DFT results

We ran HSE06 hybrid DFT on SrRuO3 (I4/mcm) and found that its highest spin moment of any atom is 1.436 μ_B. When SrRuO3 (perovskite, Pnma) is measured, the ordered moment is 1.4 μB (for Ru, neutron diffraction).
When the neutral barium vacancy (next to 10 Ba and 2 Ca) in CaBa7 (No. 225) (supercell size: 32 atoms, chemical potential limit: Ba-rich) is calculated with DFT (PBEsol), the defect formation energy is 1.1 eV.